Simulation summary

Formula	Space group	Functional	ρ_calc [g/cm³]	ΔE vs. competing phases [meV per atom]	Cohesive energy per atom [eV per atom]
Ba2 Br2 Cd1 O2	#12	r2SCAN+rVV10	5.40	-2	4.40